DFT results

P substituting for Se (site 1 of 2) in 4Hb-TaSe2 (P63/mmc) (1 in 24) was studied in rev-vdW-DF2, where its density of states N(E) averaged over approximately E_F ± 0.4 eV equals 0.546 states/eV per atom.